Simulation summary

Within r2SCAN, a Zn atom (bonded to 4 O at 1.90 to 2.15 Å) in amorphous Ga-Zn oxide (Ga:Zn = 1:2) (defect-free, quenched sample 7) (remark: such values missed their lab check; a learned potential made the glass) is found to have a ⁶⁷Zn NQCC (C_Q) of -23.0 MHz and an EFG asymmetry parameter η of 0.75. Within HSE06 on r2SCAN geometries, a Zn atom (bonded to 4 O; 3.29 Å from the defect) at an O vacancy with one H 4.1 Å away (charge -1; as H on metal; the missing O was bonded to 2 In and 2 Zn; the metals nearest to the vacant site are Zn at 1.6 Å, In at 1.8 Å, In at 2.5 Å, In at 3.1 Å and Zn at 3.3 Å) in amorphous In-Zn oxide (In:Zn = 1:1) (remark: such values missed their lab check; a learned potential made the glass; metals trap two of the electrons, and in HSE06 such forms are almost never as stable as charge +1) is found to have a ⁶⁷Zn NQCC (C_Q) of 27.8 MHz. A Zn atom (bonded to 4 O; 3.78 Å from the defect) at two interstitial H from a split H2 (charge 0; as one H on metal and a hydroxyl; the metals nearest to either H are Zn at 1.6 Å, Zn at 2.4 Å, Zn at 2.4 Å, Zn at 2.5 Å and In at 2.6 Å) in amorphous In-Zn-O with In:Zn = 1:2 was studied in r2SCAN (remark: such values missed their lab check; a learned potential made the glass), where its ⁶⁷Zn NQCC (C_Q) equals 36.6 MHz and its EFG asymmetry parameter η equals 0.14. A Zn atom (bonded to 4 O at 1.96 to 2.09 Å) in amorphous Ga-Zn-O with Ga:Zn = 1:1 (defect-free quenched configuration #4) was studied in r2SCAN (remark: such values missed their lab check; a learned potential made the glass), where its ⁶⁷Zn NQCC (C_Q) equals 12.5 MHz and its EFG asymmetry parameter η equals 0.28.